Relaxed structures from a DFT study of O on F's site next to a vacancy of F in CaF2 (Fm-3m)

They can include metastable forms, forms that only their symmetry keeps from distorting, and reference structures, such as a clean host or a free molecule. Many lattices were held, and may come from another functional. Learned potentials proposed many of the starting structures, and made any amorphous part.

A supercell with the defect (24 Ca, 46 F and 1 O atoms, charge +1, net moment 1 μB), relaxed in r2SCAN:
71
Lattice="2.7193 5.4386 8.1578 -5.4386 -2.7193 8.1578 10.8771 -2.7193 2.7193" pbc="T T T"
Ca 2.751 -0.004 2.745
F 9.527 -1.367 3.81
F -1.369 -1.359 4.078
F 1.357 -1.362 4.088
F 4.081 -1.363 4.091
F 6.783 -1.335 4.093
F 1.36 1.367 4.078
F 4.065 1.376 4.088
Ca 2.699 -2.702 5.428
Ca 8.176 -2.728 5.391
Ca -0.011 0.007 5.419
Ca 5.412 0.027 5.447
Ca 2.714 2.736 5.437
F 9.527 -1.374 6.698
F -1.43 -1.364 6.798
F 4.07 -1.365 6.799
F 1.336 -1.337 6.8
F 6.843 -1.32 6.757
F 1.357 1.424 6.798
F 4.067 1.357 6.814
F 6.79 1.363 6.817
Ca 5.566 -2.59 8.094
Ca 8.161 -0.006 8.15
Ca 0.003 -2.704 8.156
Ca 2.701 -0.006 8.157
Ca 5.471 2.685 8.175
Ca 2.835 5.32 8.245
F 1.575 -4.09 9.536
F 6.596 -4.077 9.528
F 4.088 -1.568 9.536
F -4.059 -1.404 9.53
F -1.36 -1.35 9.517
F 9.527 -1.371 9.487
F 1.339 -1.344 9.532
F 6.831 -1.33 9.521
F 4.072 1.264 9.529
F 9.482 1.321 9.522
F -1.38 1.375 9.501
F 1.349 1.36 9.517
F 12.235 1.563 9.527
F 1.398 4.055 9.53
F 6.89 4.08 9.528
F 6.797 1.36 9.56
F 4.148 4.01 9.559
Ca 8.152 -2.723 10.878
Ca -0.033 0.029 10.874
Ca 5.439 -0.016 10.9
Ca 10.877 0.002 10.878
Ca 2.72 2.686 10.903
Ca 8.171 2.716 10.9
Ca 2.618 -2.619 10.962
F 6.792 -1.377 12.227
F -1.384 1.382 12.239
F 1.336 1.369 12.245
F 4.081 1.358 12.249
F 9.535 1.366 12.228
F 1.314 -1.314 12.266
F 4.051 -1.348 12.254
F 6.798 1.355 12.307
Ca 5.444 -2.742 13.549
Ca 2.689 0.025 13.605
Ca 8.16 -0.007 13.582
Ca -0.021 2.721 13.594
F 4.036 -1.405 14.916
F 6.773 -1.366 14.931
F 9.513 1.377 14.932
F -1.337 1.332 14.973
F 1.362 1.371 14.971
F 4.078 1.362 14.958
O 6.8 1.355 15.324
Ca 5.307 -0.132 16.252

A supercell with the defect (24 Ca, 46 F and 1 O atoms, charge +1, net moment 1 μB), relaxed in HSE06:
71
Lattice="2.7193 5.4386 8.1578 -5.4386 -2.7193 8.1578 10.8771 -2.7193 2.7193" pbc="T T T"
Ca 2.75 -0.005 2.744
F 9.525 -1.369 3.798
F -1.37 -1.36 4.078
F 1.358 -1.362 4.088
F 4.079 -1.365 4.09
F 6.784 -1.336 4.094
F 1.358 1.364 4.078
F 4.066 1.378 4.086
Ca 2.697 -2.699 5.429
Ca 8.175 -2.729 5.39
Ca -0.012 0.009 5.416
Ca 5.412 0.027 5.447
Ca 2.714 2.737 5.435
F 9.527 -1.372 6.69
F -1.434 -1.361 6.797
F 4.072 -1.363 6.797
F 1.331 -1.333 6.799
F 6.841 -1.32 6.76
F 1.358 1.432 6.797
F 4.065 1.356 6.814
F 6.791 1.364 6.821
Ca 5.567 -2.59 8.098
Ca 8.161 -0.006 8.149
Ca 0.003 -2.703 8.155
Ca -2.725 -0.004 8.159
Ca 2.701 -0.006 8.155
Ca 0 2.721 8.159
Ca 5.47 2.684 8.176
Ca 2.833 5.322 8.242
F 1.578 -4.092 9.536
F 6.586 -4.078 9.527
F 4.087 -1.58 9.535
F -4.059 -1.403 9.529
F -1.362 -1.353 9.516
F 9.527 -1.372 9.482
F 1.34 -1.345 9.532
F 6.833 -1.329 9.521
F 4.073 1.258 9.529
F 9.484 1.323 9.521
F -1.378 1.374 9.501
F 1.348 1.357 9.515
F 12.234 1.569 9.526
F 1.4 4.056 9.529
F 6.896 4.08 9.528
F 6.795 1.36 9.566
F 4.146 4.007 9.556
Ca -0.031 0.028 10.873
Ca 5.439 -0.017 10.902
Ca 2.72 2.685 10.902
Ca 8.172 2.716 10.903
Ca 2.62 -2.623 10.96
F 6.792 -1.378 12.227
F -1.383 1.381 12.238
F 1.339 1.37 12.244
F 4.08 1.357 12.248
F 9.533 1.362 12.227
F 1.316 -1.317 12.266
F 4.053 -1.348 12.252
F 6.799 1.356 12.325
Ca 5.445 -2.74 13.548
Ca 2.689 0.025 13.605
Ca 8.163 -0.009 13.585
Ca -0.021 2.721 13.593
F 4.036 -1.405 14.918
F 6.775 -1.362 14.93
F 9.515 1.38 14.93
F -1.337 1.334 14.972
F 1.36 1.37 14.971
F 4.08 1.365 14.955
O 6.801 1.355 15.348
Ca 5.307 -0.131 16.255

A supercell with the defect (24 Ca, 46 F and 1 O atoms, charge +1, net moment 1 μB), relaxed in PBEsol:
71
Lattice="2.7193 5.4386 8.1578 -5.4386 -2.7193 8.1578 10.8771 -2.7193 2.7193" pbc="T T T"
Ca 2.751 -0.003 2.746
F 9.526 -1.369 3.807
F -1.374 -1.36 4.08
F 1.358 -1.361 4.088
F 4.08 -1.363 4.089
F 6.783 -1.335 4.096
F 1.358 1.369 4.08
F 4.066 1.377 4.089
Ca 2.7 -2.703 5.424
Ca 8.175 -2.728 5.391
Ca -0.011 0.009 5.417
Ca 5.412 0.025 5.447
Ca 2.718 2.735 5.437
F 9.526 -1.371 6.693
F -1.432 -1.363 6.798
F 4.066 -1.369 6.799
F 1.331 -1.333 6.799
F 6.837 -1.324 6.761
F 1.36 1.429 6.799
F 4.067 1.35 6.814
F 6.792 1.363 6.817
Ca 5.559 -2.598 8.093
Ca 0.002 -2.7 8.156
Ca 2.698 -0.005 8.157
Ca 8.161 -0.006 8.151
Ca 5.473 2.683 8.175
Ca 2.837 5.318 8.248
F 1.572 -4.089 9.537
F 6.593 -4.081 9.529
F 4.085 -1.572 9.536
F -4.059 -1.403 9.533
F -1.363 -1.35 9.517
F 9.527 -1.374 9.484
F 1.338 -1.341 9.534
F 6.832 -1.33 9.521
F 4.071 1.263 9.529
F 9.485 1.323 9.522
F -1.381 1.377 9.5
F 1.346 1.359 9.517
F 12.237 1.56 9.528
F 1.399 4.056 9.533
F 6.893 4.083 9.528
F 6.794 1.36 9.558
F 4.147 4.008 9.558
Ca 8.151 -2.723 10.877
Ca -0.033 0.03 10.874
Ca 5.438 -0.017 10.898
Ca 10.876 0.002 10.878
Ca 2.718 2.684 10.904
Ca 8.172 2.716 10.898
Ca 2.617 -2.619 10.964
F 6.789 -1.379 12.227
F -1.382 1.379 12.238
F 1.339 1.37 12.246
F 4.078 1.356 12.248
F 9.534 1.365 12.228
F 1.315 -1.317 12.267
F 4.052 -1.347 12.254
F 6.798 1.356 12.304
Ca 5.445 -2.74 13.549
Ca 2.691 0.024 13.605
Ca 8.158 -0.004 13.58
Ca -0.019 2.718 13.595
F 4.04 -1.402 14.92
F 6.781 -1.357 14.933
F 9.51 1.374 14.933
F -1.333 1.331 14.974
F 1.367 1.369 14.971
F 4.087 1.369 14.958
O 6.8 1.355 15.318
Ca 5.315 -0.125 16.251

A supercell with the defect (24 Ca, 46 F and 1 O atoms, charge +1, net moment 1 μB), relaxed in RPBE:
71
Lattice="2.7193 5.4386 8.1578 -5.4386 -2.7193 8.1578 10.8771 -2.7193 2.7193" pbc="T T T"
Ca 2.752 -0.005 2.746
F 9.525 -1.37 3.784
F -1.372 -1.359 4.079
F 1.359 -1.362 4.09
F 4.082 -1.365 4.091
F 6.784 -1.337 4.094
F 1.357 1.369 4.079
F 4.064 1.378 4.089
Ca 2.704 -2.707 5.433
Ca 8.176 -2.727 5.387
Ca -0.011 0.008 5.416
Ca 5.412 0.026 5.447
Ca 2.714 2.739 5.438
F 9.526 -1.371 6.686
F -1.437 -1.362 6.798
F 4.066 -1.369 6.799
F 1.329 -1.331 6.799
F 6.839 -1.323 6.758
F 1.359 1.434 6.798
F 4.065 1.353 6.816
F 6.792 1.364 6.82
Ca 5.556 -2.601 8.099
Ca 8.162 -0.007 8.149
Ca 0.005 -2.702 8.157
Ca 2.699 -0.008 8.157
Ca 5.472 2.683 8.178
Ca 2.832 5.323 8.241
F 1.588 -4.089 9.534
F 6.574 -4.08 9.528
F 4.085 -1.589 9.534
F -4.058 -1.403 9.531
F -1.362 -1.352 9.516
F 9.528 -1.374 9.482
F 1.338 -1.342 9.531
F 6.832 -1.33 9.524
F 4.073 1.255 9.528
F 9.485 1.322 9.524
F -1.381 1.377 9.499
F 1.349 1.359 9.516
F 12.236 1.58 9.528
F 1.399 4.055 9.531
F 6.9 4.082 9.529
F 6.795 1.36 9.565
F 4.15 4.004 9.56
Ca 8.15 -2.723 10.878
Ca -0.034 0.031 10.874
Ca 5.438 -0.02 10.899
Ca 10.878 0.005 10.878
Ca 2.721 2.684 10.904
Ca 8.175 2.716 10.9
Ca 2.622 -2.625 10.956
F 6.791 -1.378 12.229
F -1.384 1.382 12.239
F 1.338 1.371 12.247
F 4.081 1.354 12.249
F 9.533 1.364 12.229
F 1.315 -1.317 12.266
F 4.053 -1.349 12.252
F 6.798 1.356 12.316
Ca 5.443 -2.741 13.545
Ca 2.69 0.024 13.605
Ca 8.156 -0.001 13.588
Ca -0.023 2.722 13.596
F 4.04 -1.404 14.916
F 6.779 -1.359 14.932
F 9.511 1.377 14.932
F -1.333 1.331 14.972
F 1.364 1.371 14.973
F 4.086 1.37 14.958
O 6.8 1.354 15.333
Ca 5.318 -0.121 16.256
